Relaxed structures from a DFT study of O2 adsorbed on Cu(100), with half a layer of Cl in fourfold hollows (c(2×2))

They can include metastable forms and reference structures, such as a clean host or a free molecule. Learned potentials proposed many of the starting structures, and made any amorphous part.

A slab (Cl8Cu64O2, net moment 2 μB), relaxed in r2SCAN+rVV10 with the first 32 atoms held:
74
Lattice="10.07 0 0 0 10.07 0 0 0 24" pbc="T T F"
Cu 1.259 1.259 5
Cu 3.776 1.259 5
Cu 6.294 1.259 5
Cu 8.811 1.259 5
Cu 1.259 3.776 5
Cu 3.776 3.776 5
Cu 6.294 3.776 5
Cu 8.811 3.776 5
Cu 1.259 6.294 5
Cu 3.776 6.294 5
Cu 6.294 6.294 5
Cu 8.811 6.294 5
Cu 1.259 8.811 5
Cu 3.776 8.811 5
Cu 6.294 8.811 5
Cu 8.811 8.811 5
Cu 0 0 6.78
Cu 2.518 0 6.78
Cu 5.035 0 6.78
Cu 7.553 0 6.78
Cu 0 2.518 6.78
Cu 2.518 2.518 6.78
Cu 5.035 2.518 6.78
Cu 7.553 2.518 6.78
Cu 0 5.035 6.78
Cu 2.518 5.035 6.78
Cu 5.035 5.035 6.78
Cu 7.553 5.035 6.78
Cu 0 7.553 6.78
Cu 2.518 7.553 6.78
Cu 5.035 7.553 6.78
Cu 7.553 7.553 6.78
Cu 1.259 1.259 8.583
Cu 3.776 1.259 8.569
Cu 6.294 1.259 8.583
Cu 8.812 1.259 8.568
Cu 1.259 3.776 8.569
Cu 3.776 3.777 8.584
Cu 6.294 3.776 8.568
Cu 8.812 3.776 8.583
Cu 1.26 6.294 8.583
Cu 3.776 6.294 8.569
Cu 6.293 6.294 8.583
Cu 8.812 6.294 8.568
Cu 1.259 8.812 8.569
Cu 3.776 8.811 8.584
Cu 6.294 8.812 8.568
Cu 8.812 8.812 8.583
Cu 0 0.001 10.366
Cu 2.518 0 10.366
Cu 5.035 0 10.366
Cu 7.553 0.001 10.366
Cu 0 2.518 10.366
Cu 2.518 2.518 10.366
Cu 5.035 2.518 10.366
Cu 7.553 2.518 10.366
Cu 0 5.035 10.365
Cu 2.518 5.036 10.368
Cu 5.035 5.036 10.367
Cu 7.553 5.035 10.365
Cu 0 7.553 10.365
Cu 2.518 7.552 10.367
Cu 5.035 7.552 10.367
Cu 7.553 7.553 10.364
Cl 1.26 1.259 12.018
Cl 6.293 1.259 12.019
Cl 3.778 3.775 12.019
Cl 8.811 3.775 12.018
Cl 1.25 6.294 12.014
Cl 6.302 6.295 12.015
Cl 3.777 8.813 12.018
Cl 8.811 8.814 12.018
O 3.65 6.296 14.326
O 4.626 5.958 14.949

A slab (Cl8Cu64O2, net moment 2 μB), relaxed in r2SCAN+rVV10 with the first 32 atoms held:
74
Lattice="10.07 0 0 0 10.07 0 0 0 24" pbc="T T F"
Cu 1.259 1.259 5
Cu 3.776 1.259 5
Cu 6.294 1.259 5
Cu 8.811 1.259 5
Cu 1.259 3.776 5
Cu 3.776 3.776 5
Cu 6.294 3.776 5
Cu 8.811 3.776 5
Cu 1.259 6.294 5
Cu 3.776 6.294 5
Cu 6.294 6.294 5
Cu 8.811 6.294 5
Cu 1.259 8.811 5
Cu 3.776 8.811 5
Cu 6.294 8.811 5
Cu 8.811 8.811 5
Cu 0 0 6.78
Cu 2.518 0 6.78
Cu 5.035 0 6.78
Cu 7.553 0 6.78
Cu 0 2.518 6.78
Cu 2.518 2.518 6.78
Cu 5.035 2.518 6.78
Cu 7.553 2.518 6.78
Cu 0 5.035 6.78
Cu 2.518 5.035 6.78
Cu 5.035 5.035 6.78
Cu 7.553 5.035 6.78
Cu 0 7.553 6.78
Cu 2.518 7.553 6.78
Cu 5.035 7.553 6.78
Cu 7.553 7.553 6.78
Cu 1.259 1.259 8.583
Cu 3.777 1.259 8.568
Cu 6.294 1.259 8.583
Cu 8.812 1.259 8.568
Cu 1.259 3.776 8.569
Cu 3.777 3.777 8.584
Cu 6.294 3.777 8.569
Cu 8.812 3.776 8.584
Cu 1.259 6.294 8.583
Cu 3.777 6.294 8.569
Cu 6.294 6.294 8.583
Cu 8.812 6.294 8.568
Cu 1.259 8.811 8.569
Cu 3.776 8.811 8.584
Cu 6.294 8.811 8.569
Cu 8.812 8.812 8.584
Cu 0.001 0 10.366
Cu 2.518 0 10.365
Cu 5.036 0 10.365
Cu 7.553 0 10.366
Cu 0 2.517 10.366
Cu 2.518 2.518 10.366
Cu 5.036 2.518 10.366
Cu 7.553 2.518 10.366
Cu 0 5.035 10.365
Cu 2.518 5.036 10.367
Cu 5.035 5.036 10.367
Cu 7.553 5.035 10.366
Cu 0 7.553 10.365
Cu 2.518 7.552 10.367
Cu 5.035 7.552 10.367
Cu 7.553 7.553 10.366
Cl 1.259 1.258 12.018
Cl 6.295 1.259 12.018
Cl 3.777 3.772 12.016
Cl 8.812 3.775 12.018
Cl 1.255 6.293 12.017
Cl 6.3 6.294 12.016
Cl 3.778 8.816 12.017
Cl 8.813 8.812 12.018
O 3.84 6.241 14.345
O 3.074 6.996 14.89

A slab (Cl8Cu64O2, net moment 2 μB), relaxed in rev-vdW-DF2 with the first 32 atoms held:
74
Lattice="10.204 0 0 0 10.204 0 0 0 24.3192" pbc="T T F"
Cu 1.276 1.276 5.066
Cu 3.826 1.276 5.066
Cu 6.378 1.276 5.066
Cu 8.928 1.276 5.066
Cu 1.276 3.826 5.066
Cu 3.826 3.826 5.066
Cu 6.378 3.826 5.066
Cu 8.928 3.826 5.066
Cu 1.276 6.378 5.066
Cu 3.826 6.378 5.066
Cu 6.378 6.378 5.066
Cu 8.928 6.378 5.066
Cu 1.276 8.928 5.066
Cu 3.826 8.928 5.066
Cu 6.378 8.928 5.066
Cu 8.928 8.928 5.066
Cu 0 0 6.87
Cu 2.551 0 6.87
Cu 5.102 0 6.87
Cu 7.653 0 6.87
Cu 0 2.551 6.87
Cu 2.551 2.551 6.87
Cu 5.102 2.551 6.87
Cu 7.653 2.551 6.87
Cu 0 5.102 6.87
Cu 2.551 5.102 6.87
Cu 5.102 5.102 6.87
Cu 7.653 5.102 6.87
Cu 0 7.653 6.87
Cu 2.551 7.653 6.87
Cu 5.102 7.653 6.87
Cu 7.653 7.653 6.87
Cu 1.276 1.276 8.693
Cu 3.827 1.276 8.679
Cu 6.378 1.276 8.693
Cu 8.929 1.276 8.679
Cu 1.276 3.827 8.679
Cu 3.827 3.827 8.693
Cu 6.378 3.827 8.679
Cu 8.929 3.827 8.693
Cu 1.276 6.378 8.693
Cu 3.827 6.378 8.679
Cu 6.378 6.378 8.693
Cu 8.929 6.378 8.679
Cu 1.276 8.929 8.679
Cu 3.827 8.929 8.693
Cu 6.378 8.929 8.679
Cu 8.929 8.929 8.693
Cu 0 0 10.493
Cu 2.551 0 10.493
Cu 5.102 0 10.493
Cu 7.653 0.001 10.493
Cu 0 2.551 10.493
Cu 2.551 2.551 10.493
Cu 5.103 2.551 10.492
Cu 7.653 2.551 10.493
Cu 0 5.102 10.493
Cu 2.552 5.103 10.493
Cu 5.102 5.103 10.494
Cu 7.653 5.102 10.492
Cu 0 7.654 10.493
Cu 2.551 7.653 10.494
Cu 5.102 7.653 10.493
Cu 7.653 7.654 10.493
Cl 1.275 1.276 12.159
Cl 6.378 1.276 12.16
Cl 3.825 3.822 12.158
Cl 8.928 3.826 12.16
Cl 1.271 6.377 12.158
Cl 6.382 6.379 12.158
Cl 3.828 8.933 12.158
Cl 8.929 8.93 12.16
O 3.437 6.768 14.825
O 4.299 5.905 14.874

A slab (Cl8Cu64O2, net moment 2 μB), relaxed in vdW-DF2 with the first 32 atoms held:
74
Lattice="10.6168 0 0 0 10.6168 0 0 0 25.3032" pbc="T T F"
Cu 1.327 1.327 5.271
Cu 3.981 1.327 5.271
Cu 6.636 1.327 5.271
Cu 9.289 1.327 5.271
Cu 1.327 3.981 5.271
Cu 3.981 3.981 5.271
Cu 6.636 3.981 5.271
Cu 9.289 3.981 5.271
Cu 1.327 6.636 5.271
Cu 3.981 6.636 5.271
Cu 6.636 6.636 5.271
Cu 9.289 6.636 5.271
Cu 1.327 9.289 5.271
Cu 3.981 9.289 5.271
Cu 6.636 9.289 5.271
Cu 9.289 9.289 5.271
Cu 0 0 7.148
Cu 2.655 0 7.148
Cu 5.308 0 7.148
Cu 7.963 0 7.148
Cu 0 2.655 7.148
Cu 2.655 2.655 7.148
Cu 5.308 2.655 7.148
Cu 7.963 2.655 7.148
Cu 0 5.308 7.148
Cu 2.655 5.308 7.148
Cu 5.308 5.308 7.148
Cu 7.963 5.308 7.148
Cu 0 7.963 7.148
Cu 2.655 7.963 7.148
Cu 5.308 7.963 7.148
Cu 7.963 7.963 7.148
Cu 1.327 1.328 9.043
Cu 3.981 1.327 9.04
Cu 6.636 1.327 9.043
Cu 9.29 1.327 9.04
Cu 1.327 3.982 9.04
Cu 3.982 3.982 9.042
Cu 6.636 3.982 9.04
Cu 9.29 3.982 9.043
Cu 1.327 6.636 9.042
Cu 3.982 6.636 9.04
Cu 6.636 6.636 9.042
Cu 9.29 6.636 9.04
Cu 1.327 9.29 9.04
Cu 3.981 9.29 9.042
Cu 6.636 9.29 9.04
Cu 9.29 9.29 9.043
Cu 0 0 10.905
Cu 2.653 0 10.904
Cu 5.309 0 10.905
Cu 7.963 0.001 10.905
Cu 0 2.655 10.905
Cu 2.654 2.655 10.905
Cu 5.309 2.655 10.904
Cu 7.963 2.655 10.905
Cu 0.001 5.309 10.905
Cu 2.656 5.31 10.904
Cu 5.308 5.309 10.906
Cu 7.963 5.308 10.904
Cu 0 7.964 10.904
Cu 2.655 7.962 10.905
Cu 5.307 7.961 10.904
Cu 7.963 7.963 10.905
Cl 1.325 1.328 12.649
Cl 6.637 1.329 12.649
Cl 3.978 3.974 12.647
Cl 9.288 3.981 12.649
Cl 1.319 6.633 12.646
Cl 6.643 6.639 12.647
Cl 3.984 9.299 12.646
Cl 9.29 9.293 12.649
O 4.432 6.185 15.211
O 3.559 7.058 15.182
